We ran PBEsol+D3(BJ) on AgAuCl4 [C2/c] (-2% biaxial strain in the (001) plane) and found that its calculated electronic band gap is 0.52 eV.
When ZnSiO3 ilmenite is calculated with HSE03, the calculated electronic band gap is 5.65 eV.